Simulation summary

formula  system  functional  remark  internuclear distance of the oxygen-hafnium bond [angstrom]  O–Hf bond length to the adsorbate [angstrom]
hydroxylated monoclinic HfO<sub>2</sub>(-111) surface (2.3 terminal OH/nm², 2.3 bridging OH/nm²)  surface O atom (bonded to Hf, and to Hf of the adsorbate; level with the adsorbate-free surface's top heavy atom) beside the adsorbed product of the step O-H* + O-Hf(NEtMe)3* → (O)2Hf(NEtMe)2* + HNEtMe (earlier: Hf(NEtMe)4 binds at O-H and loses NEtMe as HNEtMe), surface concentration Γ = 0.76 nm⁻²  r²SCAN+rVV10  the product may have lower forms  2.02  1.90